Simulation summary

ZnRhIrTa [I4̄m2, no. 119] by DFT-HSE06 → DOS within ~0.2 eV of E_F 0.226 states/eV per atom, Fermi-surface average of v_F 8.646 10⁵ m/s
WNbGe₂Si₂ [C2/m, no. 12] by DFT-r2SCAN → DOS within ~0.2 eV of E_F 0.264 states/eV per atom, directionally averaged bare plasma frequency 4.231 eV, direction-averaged ρλ 17.45 10⁻¹⁶ Ω m²
W₂TaB₆ [R3̄m, no. 166], -1.5% strain along the [112̄0] axis, no transverse cell relaxation by DFT (LDA) → DOS within ~0.2 eV of E_F 0.303 states/eV per atom
CoHfGe₂Si₂ [R3m, no. 160] by DFT-HSE06 → DOS within ~0.2 eV of E_F 0.207 states/eV per atom
Zr₄C₂SbP [P6̄m2, no. 187] by HISS → DOS within ~0.2 eV of E_F 0.400 states/eV per atom
MoIr3 [P63/mmc], -1.2% biaxial strain in the (11-20) plane by OFR2 → DOS within ~0.2 eV of E_F 0.586 states/eV per atom, energy relative to the unstrained structure 10.00 meV atom⁻¹, average in-plane normal stress (+ tensile, − compressive) -9.321 GPa
Zn₂Cu₂MgSr [P3̄m1, no. 164] by DFT-HSE06 → DOS within ~0.2 eV of E_F 0.372 states/eV per atom
Zn₂FeMn [Fm3̄m, no. 225] by DFT-PBEsol → DOS within ~0.2 eV of E_F 0.690 states/eV per atom, Fermi-surface average of v_F 2.944 10⁵ m/s, spin polarization near E_F -66.70 %, maximum local spin moment 2.818 μ_B
Ta₄Si₂CN [P3̄m1, no. 164] by DFT-PBEsol → DOS within ~0.2 eV of E_F 0.369 states/eV per atom, isotropic shear modulus μ (Hill approximation) 103.2 GPa, Young's modulus (Voigt–Reuss–Hill average) 271.0 GPa, C11 311.0 GPa, C12 180.3 GPa, C13 211.9 GPa
PtSrGe₃ [I4mm, no. 107] by WC → DOS within ~0.2 eV of E_F 0.328 states/eV per atom
AlCu₂Ta [P4/mmm, no. 123] by DFT (LDA) → DOS within ~0.2 eV of E_F 0.486 states/eV per atom, Fermi-surface average of v_F 5.896 10⁵ m/s, isotropic shear modulus μ (Hill approximation) 72.59 GPa, Young's modulus (Voigt–Reuss–Hill average) 192.1 GPa, C11 235.5 GPa, C12 160.9 GPa
Hf2NSe [P63/mmc] by SCAN → DOS within ~0.2 eV of E_F 0.402 states/eV per atom